Relaxed structures from a DFT study of Y at the Σ11 (113)[1-10] symmetric tilt grain boundary in fcc Cu

They can include metastable forms and reference structures, such as a clean host or a free molecule. Learned potentials proposed many of the starting structures, and made any amorphous part.

A periodic cell (Cu175Y), relaxed in r2SCAN with the first 24 atoms held:
176
Lattice="5.0567 -8.3857 0 5.0567 8.3857 0 0 0 24.0057" pbc="T T T"
Cu 5.689 -6.271 0
Cu 1.896 -2.078 0
Cu 4.424 -2.078 0
Cu 6.953 -2.078 0
Cu 3.16 2.115 0
Cu 5.689 2.115 0
Cu 8.217 2.115 0
Cu 4.424 6.308 0
Cu 3.16 -3.997 1.195
Cu 5.689 -3.997 1.195
Cu 1.896 0.196 1.195
Cu 4.425 0.196 1.195
Cu 6.953 0.196 1.195
Cu 9.481 0.196 1.195
Cu 3.16 4.389 1.195
Cu 5.689 4.389 1.195
Cu 3.16 -3.997 22.811
Cu 5.689 -3.997 22.811
Cu 1.896 0.196 22.811
Cu 4.425 0.196 22.811
Cu 6.953 0.196 22.811
Cu 9.481 0.196 22.811
Cu 3.16 4.389 22.811
Cu 5.689 4.389 22.811
Cu 4.427 -5.911 2.195
Cu 3.163 -1.719 2.191
Cu 5.691 -1.721 2.193
Cu 8.218 -1.72 2.191
Cu 1.898 2.475 2.195
Cu 4.426 2.475 2.193
Cu 6.957 2.474 2.193
Cu 5.69 6.665 2.193
Cu 4.431 -3.616 3.318
Cu 6.954 -3.616 3.318
Cu 0.636 0.576 3.312
Cu 3.164 0.575 3.312
Cu 5.693 0.574 3.3
Cu 8.221 0.574 3.313
Cu 4.425 4.768 3.314
Cu 6.959 4.767 3.314
Cu 1.905 -1.335 4.348
Cu 5.695 2.862 4.347
Cu 4.429 7.051 4.349
Cu 5.696 -5.523 4.362
Cu 4.435 -1.335 4.353
Cu 6.957 -1.335 4.354
Cu 3.164 2.861 4.356
Cu 8.227 2.861 4.355
Cu 1.907 0.962 5.441
Cu 4.445 0.96 5.427
Cu 6.952 0.96 5.429
Cu 9.488 0.962 5.441
Cu 5.697 5.155 5.44
Cu 3.175 -3.229 5.45
Cu 5.697 -3.23 5.465
Cu 3.163 5.157 5.452
Cu 4.436 -5.128 6.518
Cu 6.964 -5.127 6.519
Cu 0.644 -0.947 6.486
Cu 3.182 -0.945 6.495
Cu 5.701 -0.944 6.51
Cu 8.221 -0.945 6.498
Cu 4.439 3.253 6.492
Cu 6.962 3.252 6.492
Cu 3.206 1.346 7.546
Cu 5.703 -7.029 7.563
Cu 1.914 -2.843 7.581
Cu 4.443 -2.835 7.622
Cu 6.963 -2.835 7.622
Cu 5.703 1.341 7.59
Cu 8.2 1.348 7.55
Cu 4.436 5.543 7.583
Cu 3.158 -4.734 8.641
Cu 1.915 -0.561 8.608
Cu 9.497 -0.559 8.61
Cu 3.196 3.649 8.64
Cu 5.705 3.608 8.626
Cu 5.705 -4.749 8.693
Cu 4.441 -0.55 8.664
Cu 6.97 -0.55 8.664
Cu 4.384 -6.665 9.646
Cu 1.971 1.718 9.643
Cu 5.708 5.836 9.71
Cu 3.152 -2.414 9.771
Cu 5.707 -2.436 9.794
Cu 8.264 -2.414 9.771
Cu 4.456 1.734 9.765
Cu 6.956 1.736 9.768
Cu 0.653 -0.395 10.71
Cu 4.382 -4.305 10.78
Cu 7.034 -4.305 10.777
Cu 5.706 -0.176 10.805
Cu 3.148 -0.147 10.806
Cu 8.265 -0.146 10.806
Cu 4.462 4.009 10.791
Cu 6.953 4.011 10.793
Y 5.711 -6.457 12.004
Cu 1.931 -2.143 12.003
Cu 4.444 -2.067 12.004
Cu 6.984 -2.069 12.003
Cu 3.324 2.139 12.004
Cu 5.714 2.075 12.004
Cu 8.103 2.141 12.004
Cu 4.441 6.241 12.003
Cu 4.386 -4.305 13.228
Cu 7.039 -4.307 13.227
Cu 5.717 -0.176 13.202
Cu 3.157 -0.147 13.2
Cu 8.275 -0.146 13.2
Cu 4.468 4.01 13.214
Cu 6.959 4.011 13.215
Cu 0.661 -0.395 13.297
Cu 3.155 -2.414 14.236
Cu 5.712 -2.437 14.212
Cu 8.267 -2.414 14.235
Cu 4.462 1.735 14.24
Cu 6.963 1.735 14.241
Cu 5.711 5.836 14.296
Cu 4.392 -6.667 14.363
Cu 1.979 1.718 14.362
Cu 5.711 -4.749 15.313
Cu 4.446 -0.549 15.342
Cu 6.976 -0.549 15.343
Cu 3.163 -4.735 15.365
Cu 1.92 -0.56 15.399
Cu 9.501 -0.56 15.397
Cu 3.2 3.65 15.366
Cu 5.71 3.608 15.38
Cu 5.708 -7.029 16.443
Cu 1.917 -2.844 16.425
Cu 4.447 -2.835 16.384
Cu 6.968 -2.835 16.384
Cu 5.708 1.342 16.416
Cu 4.439 5.543 16.424
Cu 3.211 1.346 16.458
Cu 8.205 1.347 16.457
Cu 4.439 -5.127 17.488
Cu 6.968 -5.127 17.488
Cu 0.647 -0.947 17.521
Cu 3.186 -0.946 17.511
Cu 5.705 -0.945 17.496
Cu 8.223 -0.945 17.51
Cu 4.442 3.252 17.514
Cu 6.966 3.251 17.515
Cu 5.7 -3.23 18.541
Cu 3.178 -3.23 18.555
Cu 1.91 0.962 18.564
Cu 4.448 0.96 18.578
Cu 6.955 0.961 18.578
Cu 9.491 0.962 18.565
Cu 3.166 5.156 18.554
Cu 5.7 5.154 18.566
Cu 5.697 -5.522 19.644
Cu 1.908 -1.335 19.657
Cu 4.436 -1.335 19.652
Cu 6.959 -1.335 19.653
Cu 3.166 2.86 19.65
Cu 5.697 2.861 19.66
Cu 8.229 2.86 19.651
Cu 4.43 7.05 19.658
Cu 4.432 -3.617 20.689
Cu 6.956 -3.617 20.688
Cu 0.637 0.576 20.693
Cu 3.166 0.573 20.694
Cu 5.694 0.574 20.705
Cu 8.222 0.573 20.693
Cu 4.426 4.767 20.692
Cu 6.962 4.767 20.692
Cu 4.427 -5.911 21.81
Cu 3.164 -1.72 21.814
Cu 5.691 -1.719 21.813
Cu 8.218 -1.721 21.814
Cu 1.898 2.475 21.81
Cu 4.426 2.473 21.813
Cu 6.956 2.474 21.813
Cu 5.691 6.665 21.813

A periodic cell (Cu175Y), relaxed in r2SCAN with the first 24 atoms held:
176
Lattice="5.0567 -8.3857 0 5.0567 8.3857 0 0 0 24.0057" pbc="T T T"
Cu 5.689 -6.271 0
Cu 1.896 -2.078 0
Cu 4.424 -2.078 0
Cu 6.953 -2.078 0
Cu 3.16 2.115 0
Cu 5.689 2.115 0
Cu 8.217 2.115 0
Cu 4.424 6.308 0
Cu 3.16 -3.997 1.195
Cu 5.689 -3.997 1.195
Cu 1.896 0.196 1.195
Cu 4.425 0.196 1.195
Cu 6.953 0.196 1.195
Cu 9.481 0.196 1.195
Cu 3.16 4.389 1.195
Cu 5.689 4.389 1.195
Cu 3.16 -3.997 22.811
Cu 5.689 -3.997 22.811
Cu 1.896 0.196 22.811
Cu 4.425 0.196 22.811
Cu 6.953 0.196 22.811
Cu 9.481 0.196 22.811
Cu 3.16 4.389 22.811
Cu 5.689 4.389 22.811
Cu 4.429 -5.909 2.193
Cu 3.165 -1.716 2.193
Cu 5.693 -1.714 2.196
Cu 8.219 -1.714 2.196
Cu 1.899 2.479 2.193
Cu 4.426 2.476 2.193
Cu 6.956 2.476 2.182
Cu 5.69 6.671 2.193
Cu 4.433 -3.607 3.313
Cu 6.959 -3.605 3.316
Cu 0.636 0.585 3.313
Cu 3.166 0.584 3.312
Cu 5.696 0.583 3.315
Cu 8.221 0.583 3.315
Cu 4.427 4.779 3.314
Cu 6.958 4.779 3.311
Cu 1.904 -1.319 4.35
Cu 5.702 2.871 4.335
Cu 8.223 2.87 4.335
Cu 5.698 -5.511 4.352
Cu 4.436 -1.317 4.355
Cu 6.961 -1.32 4.364
Cu 3.168 2.875 4.352
Cu 4.43 7.069 4.356
Cu 3.173 -3.21 5.438
Cu 1.907 0.984 5.442
Cu 4.44 0.98 5.446
Cu 9.49 0.98 5.447
Cu 5.698 5.175 5.439
Cu 5.702 -3.206 5.456
Cu 6.965 0.977 5.452
Cu 3.17 5.18 5.456
Cu 4.426 -5.117 6.473
Cu 6.968 -5.099 6.495
Cu 0.647 -0.917 6.493
Cu 3.176 -0.916 6.492
Cu 5.707 -0.918 6.517
Cu 8.229 -0.918 6.517
Cu 4.454 3.267 6.47
Cu 6.969 3.263 6.477
Cu 5.715 -6.996 7.581
Cu 1.914 -2.828 7.569
Cu 4.432 -2.808 7.585
Cu 6.971 -2.816 7.635
Cu 3.17 1.388 7.58
Cu 5.703 1.383 7.607
Cu 8.238 1.383 7.607
Cu 4.454 5.576 7.586
Cu 3.163 -4.73 8.617
Cu 5.673 -4.727 8.608
Cu 1.916 -0.569 8.621
Cu 4.414 -0.486 8.632
Cu 9.532 -0.485 8.631
Cu 3.218 3.656 8.606
Cu 5.726 3.654 8.614
Cu 6.972 -0.501 8.663
Cu 3.158 -2.441 9.75
Cu 5.641 -2.336 9.728
Cu 8.308 -2.335 9.727
Cu 1.92 1.654 9.744
Cu 4.48 -6.616 9.795
Cu 4.413 1.767 9.793
Cu 6.974 1.766 9.78
Cu 5.732 5.943 9.75
Cu 4.295 -4.367 10.77
Cu 0.661 -0.227 10.802
Cu 3.173 -0.227 10.803
Cu 5.683 -0.117 10.799
Cu 8.266 -0.117 10.798
Cu 4.606 4.013 10.768
Cu 6.978 4.012 10.787
Y 6.981 -4.298 11.035
Cu 1.925 -2.153 11.996
Cu 4.48 -2.134 11.986
Cu 5.734 2.097 12.015
Cu 8.233 2.1 12.014
Cu 4.424 6.25 11.984
Cu 5.658 -6.482 12.076
Cu 6.977 -1.814 12.06
Cu 3.251 1.903 12.076
Cu 4.505 -4.425 13.187
Cu 0.673 -0.285 13.226
Cu 3.179 -0.285 13.227
Cu 5.665 -0.134 13.225
Cu 8.3 -0.137 13.223
Cu 4.399 3.961 13.184
Cu 6.979 3.984 13.192
Cu 6.98 -4.475 13.559
Cu 3.188 -2.525 14.216
Cu 5.707 -2.469 14.198
Cu 8.249 -2.469 14.198
Cu 6.981 1.722 14.224
Cu 5.71 5.862 14.215
Cu 4.466 -6.671 14.262
Cu 1.924 1.628 14.275
Cu 4.437 1.715 14.263
Cu 3.172 -4.779 15.344
Cu 6.977 -0.579 15.326
Cu 5.723 3.607 15.342
Cu 1.92 -0.623 15.368
Cu 4.44 -0.59 15.353
Cu 9.513 -0.59 15.353
Cu 5.651 -4.8 15.457
Cu 3.244 3.584 15.458
Cu 5.709 -7.084 16.429
Cu 1.915 -2.878 16.4
Cu 4.433 -2.859 16.393
Cu 6.971 -2.87 16.375
Cu 3.18 1.302 16.431
Cu 5.711 1.326 16.397
Cu 8.236 1.325 16.396
Cu 4.453 5.527 16.392
Cu 4.417 -5.165 17.529
Cu 6.969 -5.171 17.522
Cu 0.648 -0.975 17.507
Cu 3.176 -0.974 17.508
Cu 5.708 -0.967 17.483
Cu 8.231 -0.968 17.482
Cu 4.466 3.22 17.53
Cu 6.97 3.226 17.501
Cu 5.7 -3.25 18.541
Cu 6.966 0.941 18.546
Cu 3.173 5.136 18.54
Cu 3.17 -3.25 18.554
Cu 1.909 0.933 18.57
Cu 4.444 0.936 18.558
Cu 9.487 0.936 18.558
Cu 5.702 5.136 18.554
Cu 4.439 -1.351 19.647
Cu 6.963 -1.348 19.638
Cu 4.429 7.035 19.646
Cu 5.696 -5.545 19.655
Cu 1.905 -1.352 19.657
Cu 3.172 2.842 19.655
Cu 5.705 2.841 19.661
Cu 8.221 2.841 19.66
Cu 4.43 -3.629 20.687
Cu 6.958 -3.627 20.682
Cu 0.634 0.561 20.693
Cu 3.169 0.561 20.694
Cu 5.698 0.563 20.691
Cu 8.22 0.563 20.691
Cu 4.43 4.757 20.687
Cu 6.958 4.757 20.691
Cu 4.427 -5.917 21.813
Cu 3.164 -1.725 21.812
Cu 5.693 -1.725 21.808
Cu 8.218 -1.725 21.808
Cu 1.899 2.469 21.81
Cu 4.427 2.469 21.814
Cu 6.956 2.468 21.818
Cu 5.689 6.661 21.812

A periodic cell (Cu175Y), relaxed in r2SCAN with the first 24 atoms held:
176
Lattice="5.0567 -8.3857 0 5.0567 8.3857 0 0 0 24.0057" pbc="T T T"
Cu 5.689 -6.271 0
Cu 1.896 -2.078 0
Cu 4.424 -2.078 0
Cu 6.953 -2.078 0
Cu 3.16 2.115 0
Cu 5.689 2.115 0
Cu 8.217 2.115 0
Cu 4.424 6.308 0
Cu 3.16 -3.997 1.195
Cu 5.689 -3.997 1.195
Cu 1.896 0.196 1.195
Cu 4.425 0.196 1.195
Cu 6.953 0.196 1.195
Cu 9.481 0.196 1.195
Cu 3.16 4.389 1.195
Cu 5.689 4.389 1.195
Cu 3.16 -3.997 22.811
Cu 5.689 -3.997 22.811
Cu 1.896 0.196 22.811
Cu 4.425 0.196 22.811
Cu 6.953 0.196 22.811
Cu 9.481 0.196 22.811
Cu 3.16 4.389 22.811
Cu 5.689 4.389 22.811
Cu 4.429 -5.908 2.193
Cu 3.164 -1.718 2.19
Cu 5.693 -1.719 2.194
Cu 8.218 -1.719 2.195
Cu 1.899 2.479 2.197
Cu 4.425 2.477 2.194
Cu 6.956 2.479 2.19
Cu 5.689 6.668 2.19
Cu 4.432 -3.609 3.316
Cu 6.957 -3.612 3.325
Cu 0.636 0.582 3.309
Cu 3.166 0.583 3.309
Cu 5.701 0.58 3.299
Cu 8.215 0.579 3.3
Cu 4.424 4.777 3.316
Cu 6.956 4.775 3.309
Cu 1.904 -1.324 4.342
Cu 5.697 2.871 4.346
Cu 8.223 2.871 4.345
Cu 5.696 -5.511 4.363
Cu 4.437 -1.325 4.351
Cu 6.961 -1.326 4.36
Cu 3.168 2.875 4.363
Cu 4.428 7.06 4.353
Cu 3.169 -3.217 5.438
Cu 1.907 0.983 5.426
Cu 4.459 0.967 5.407
Cu 6.963 0.969 5.44
Cu 9.467 0.969 5.411
Cu 5.699 5.168 5.439
Cu 5.701 -3.215 5.466
Cu 3.168 5.17 5.467
Cu 4.42 -5.111 6.495
Cu 6.965 -5.123 6.54
Cu 0.655 -0.924 6.484
Cu 3.166 -0.926 6.483
Cu 5.699 -0.919 6.517
Cu 8.234 -0.919 6.517
Cu 6.966 3.247 6.489
Cu 4.454 3.273 6.496
Cu 5.648 -7.033 7.513
Cu 3.23 1.35 7.511
Cu 1.91 -2.891 7.576
Cu 4.404 -2.781 7.59
Cu 6.966 -2.789 7.617
Cu 5.717 1.363 7.594
Cu 8.217 1.363 7.595
Cu 4.473 5.606 7.589
Cu 5.642 -4.634 8.617
Cu 1.915 -0.687 8.629
Cu 3.236 3.753 8.615
Cu 3.162 -4.756 8.66
Cu 4.42 -0.532 8.673
Cu 6.969 -0.536 8.673
Cu 9.519 -0.533 8.674
Cu 5.715 3.627 8.661
Cu 4.315 -6.677 9.803
Cu 3.177 -2.532 9.797
Cu 5.682 -2.419 9.793
Cu 8.254 -2.421 9.796
Cu 4.576 1.706 9.806
Cu 6.974 1.722 9.803
Cu 5.704 5.854 9.797
Y 1.919 1.744 9.865
Cu 4.471 -4.433 10.823
Cu 5.738 -0.205 10.844
Cu 8.213 -0.201 10.843
Cu 4.402 3.951 10.823
Cu 6.967 3.965 10.832
Cu 6.959 -4.183 10.891
Cu 0.558 -0.351 10.871
Cu 3.278 -0.353 10.871
Cu 1.923 -2.162 12.03
Cu 5.735 2.06 12.046
Cu 8.231 2.061 12.048
Cu 4.484 -2.191 12.052
Cu 6.982 -2.037 12.078
Cu 4.421 6.193 12.052
Cu 5.651 -6.292 12.19
Cu 3.26 2.082 12.189
Cu 4.431 -4.397 13.246
Cu 6.988 -4.39 13.244
Cu 0.672 -0.208 13.239
Cu 3.182 -0.211 13.241
Cu 5.703 -0.198 13.243
Cu 8.264 -0.198 13.242
Cu 4.482 3.986 13.245
Cu 6.984 3.985 13.23
Cu 3.185 -2.478 14.244
Cu 6.982 1.712 14.25
Cu 5.72 5.908 14.244
Cu 4.428 -6.682 14.303
Cu 5.716 -2.481 14.251
Cu 8.247 -2.481 14.252
Cu 1.925 1.704 14.282
Cu 4.479 1.704 14.303
Cu 3.181 -4.767 15.372
Cu 5.71 -4.769 15.366
Cu 1.921 -0.582 15.377
Cu 4.447 -0.582 15.371
Cu 6.978 -0.576 15.365
Cu 9.509 -0.582 15.371
Cu 3.19 3.617 15.367
Cu 5.72 3.619 15.372
Cu 5.708 -7.055 16.423
Cu 1.918 -2.859 16.412
Cu 4.445 -2.859 16.41
Cu 6.974 -2.858 16.408
Cu 3.183 1.331 16.422
Cu 5.72 1.332 16.431
Cu 8.23 1.332 16.43
Cu 4.447 5.526 16.411
Cu 4.442 -5.151 17.507
Cu 6.971 -5.149 17.503
Cu 0.649 -0.96 17.512
Cu 3.179 -0.96 17.512
Cu 5.706 -0.96 17.505
Cu 8.235 -0.96 17.506
Cu 4.442 3.235 17.508
Cu 6.971 3.236 17.511
Cu 3.175 -3.242 18.558
Cu 5.703 -3.243 18.555
Cu 4.44 0.948 18.562
Cu 6.967 0.946 18.571
Cu 9.494 0.948 18.561
Cu 1.911 0.95 18.561
Cu 3.174 5.143 18.555
Cu 5.702 5.143 18.558
Cu 5.699 -5.535 19.652
Cu 1.907 -1.343 19.655
Cu 4.436 -1.344 19.656
Cu 6.963 -1.343 19.653
Cu 5.699 2.85 19.654
Cu 8.228 2.85 19.654
Cu 3.17 2.851 19.653
Cu 4.433 7.041 19.656
Cu 4.431 -3.625 20.691
Cu 6.959 -3.624 20.691
Cu 0.638 0.569 20.692
Cu 3.167 0.569 20.693
Cu 5.694 0.568 20.696
Cu 8.225 0.567 20.695
Cu 4.43 4.761 20.691
Cu 6.959 4.762 20.692
Cu 4.427 -5.914 21.813
Cu 3.163 -1.722 21.813
Cu 5.692 -1.723 21.814
Cu 8.219 -1.723 21.814
Cu 1.899 2.47 21.812
Cu 4.427 2.472 21.812
Cu 6.956 2.471 21.814
Cu 5.691 6.663 21.813

A periodic cell (Cu175Y), relaxed in r2SCAN with the first 24 atoms held:
176
Lattice="5.0567 -8.3857 0 5.0567 8.3857 0 0 0 24.0057" pbc="T T T"
Cu 5.689 -6.271 0
Cu 1.896 -2.078 0
Cu 4.424 -2.078 0
Cu 6.953 -2.078 0
Cu 3.16 2.115 0
Cu 5.689 2.115 0
Cu 8.217 2.115 0
Cu 4.424 6.308 0
Cu 3.16 -3.997 1.195
Cu 5.689 -3.997 1.195
Cu 1.896 0.196 1.195
Cu 4.425 0.196 1.195
Cu 6.953 0.196 1.195
Cu 9.481 0.196 1.195
Cu 3.16 4.389 1.195
Cu 5.689 4.389 1.195
Cu 3.16 -3.997 22.811
Cu 5.689 -3.997 22.811
Cu 1.896 0.196 22.811
Cu 4.425 0.196 22.811
Cu 6.953 0.196 22.811
Cu 9.481 0.196 22.811
Cu 3.16 4.389 22.811
Cu 5.689 4.389 22.811
Cu 4.421 -5.913 2.177
Cu 3.162 -1.716 2.189
Cu 5.695 -1.714 2.195
Cu 8.219 -1.716 2.205
Cu 1.899 2.476 2.187
Cu 4.428 2.477 2.188
Cu 6.964 2.474 2.176
Cu 5.687 6.672 2.196
Cu 4.429 -3.606 3.307
Cu 6.959 -3.603 3.324
Cu 0.633 0.579 3.314
Cu 3.166 0.582 3.304
Cu 5.7 0.579 3.312
Cu 8.223 0.58 3.321
Cu 4.429 4.784 3.324
Cu 6.958 4.78 3.307
Cu 5.672 -5.52 4.309
Cu 1.905 -1.321 4.348
Cu 4.434 -1.32 4.346
Cu 3.17 2.878 4.33
Cu 5.724 2.864 4.306
Cu 8.226 2.866 4.343
Cu 6.965 -1.318 4.375
Cu 4.431 7.067 4.376
Cu 3.172 -3.235 5.432
Cu 5.684 -3.203 5.443
Cu 1.915 0.979 5.428
Cu 4.432 0.977 5.426
Cu 5.717 5.18 5.444
Cu 6.963 0.989 5.466
Cu 9.497 0.989 5.466
Cu 3.172 5.164 5.491
Cu 6.902 -5.139 6.413
Cu 4.503 3.242 6.412
Cu 4.423 -5.122 6.501
Cu 3.175 -0.987 6.485
Cu 0.676 -0.876 6.505
Cu 5.673 -0.876 6.505
Cu 8.232 -0.89 6.525
Cu 6.981 3.262 6.501
Cu 5.731 -7.007 7.645
Cu 1.927 -2.835 7.606
Cu 4.423 -2.832 7.605
Cu 6.902 -2.721 7.569
Cu 3.18 1.212 7.561
Cu 5.681 1.378 7.644
Cu 8.234 1.372 7.632
Cu 4.506 5.665 7.57
Cu 3.18 -4.756 8.673
Cu 5.58 -4.75 8.683
Cu 1.906 -0.597 8.692
Cu 4.453 -0.598 8.692
Cu 6.972 -0.525 8.693
Cu 9.5 -0.525 8.693
Y 3.179 3.628 8.737
Cu 5.835 3.631 8.683
Cu 4.435 -6.666 9.835
Cu 3.183 -2.489 9.805
Cu 5.729 -2.501 9.799
Cu 6.991 1.717 9.835
Cu 5.693 5.883 9.8
Cu 8.238 -2.338 9.919
Cu 1.846 1.599 9.902
Cu 4.522 1.6 9.901
Cu 4.404 -4.406 10.846
Cu 3.183 -0.25 10.84
Cu 7.022 3.978 10.844
Cu 0.61 -0.278 10.86
Cu 5.754 -0.278 10.858
Cu 8.238 -0.128 10.89
Cu 6.834 -4.37 10.982
Cu 4.591 4.01 10.979
Cu 1.921 -2.143 12.03
Cu 4.455 -2.143 12.03
Cu 3.19 2.096 12.015
Cu 5.704 -6.347 12.069
Cu 6.99 -2.128 12.087
Cu 5.734 2.036 12.069
Cu 8.247 2.088 12.073
Cu 4.443 6.255 12.086
Cu 4.468 -4.397 13.24
Cu 0.666 -0.217 13.242
Cu 3.189 -0.206 13.224
Cu 5.713 -0.217 13.241
Cu 6.967 3.989 13.238
Cu 7.001 -4.411 13.316
Cu 8.246 -0.201 13.261
Cu 4.436 3.975 13.315
Cu 3.186 -2.482 14.236
Cu 4.456 -6.675 14.254
Cu 5.711 -2.485 14.253
Cu 8.243 -2.473 14.28
Cu 1.928 1.697 14.252
Cu 4.447 1.698 14.253
Cu 6.975 1.711 14.255
Cu 5.719 5.902 14.252
Cu 3.183 -4.769 15.362
Cu 5.705 -4.779 15.386
Cu 1.923 -0.583 15.365
Cu 4.445 -0.583 15.365
Cu 6.97 -0.577 15.374
Cu 9.511 -0.577 15.374
Cu 3.185 3.602 15.409
Cu 5.72 3.607 15.387
Cu 5.71 -7.057 16.417
Cu 1.918 -2.861 16.408
Cu 4.442 -2.861 16.408
Cu 6.967 -2.863 16.419
Cu 3.18 1.325 16.417
Cu 5.707 1.328 16.417
Cu 8.237 1.334 16.407
Cu 4.45 5.523 16.419
Cu 4.438 -5.155 17.509
Cu 6.968 -5.157 17.519
Cu 0.651 -0.962 17.508
Cu 3.177 -0.96 17.506
Cu 5.703 -0.962 17.508
Cu 8.234 -0.96 17.504
Cu 4.445 3.229 17.52
Cu 6.974 3.231 17.511
Cu 3.173 -3.243 18.555
Cu 5.698 -3.246 18.559
Cu 1.909 0.946 18.562
Cu 4.437 0.946 18.562
Cu 6.967 0.947 18.558
Cu 9.492 0.947 18.557
Cu 3.173 5.141 18.559
Cu 5.705 5.14 18.56
Cu 5.697 -5.539 19.656
Cu 1.907 -1.344 19.655
Cu 4.434 -1.345 19.654
Cu 6.962 -1.345 19.652
Cu 3.17 2.847 19.659
Cu 5.701 2.848 19.657
Cu 8.227 2.848 19.656
Cu 4.434 7.041 19.652
Cu 4.429 -3.625 20.692
Cu 6.958 -3.626 20.691
Cu 0.636 0.567 20.692
Cu 3.166 0.567 20.694
Cu 5.695 0.567 20.692
Cu 8.223 0.567 20.692
Cu 4.431 4.76 20.692
Cu 6.96 4.761 20.693
Cu 4.428 -5.915 21.813
Cu 3.164 -1.723 21.815
Cu 5.692 -1.723 21.812
Cu 8.22 -1.723 21.812
Cu 1.899 2.47 21.814
Cu 4.428 2.47 21.815
Cu 6.954 2.471 21.814
Cu 5.691 6.663 21.813
